First-principles data

Calculations on CsRbNbVN4 (F-43m, cubic) with PET-OMAD-S (machine-learned potential) (remark: doubtful: the cell and its end members may not have kept one structure) yield a CsRbV2N4–CsRbNb2N4 mixing energy (F-43m endmembers as reference) of 7.218 meV/atom.